Simulation summary

the reaction IrCp(CO)* → Ir(Cp)* + CO* on Al/Ir-terminated IrAl(110) was studied in harmonic transition-state theory on optB88-vdW//rev-vdW-DF2 (remark: the same calculation in rev-vdW-DF2 missed its lab check on barriers), where its log10 of the rate constant of the forward reaction in s⁻¹ at 200 °C equals 11.2, its log10 of the rate constant of the forward reaction in s⁻¹ at 300 °C equals 11.5, its log10 of the rate constant of the forward reaction in s⁻¹ at 400 °C equals 11.6 and its log10 of the backward rate constant in site⁻¹ s⁻¹ at 300 °C and unit coverages equals 7.8.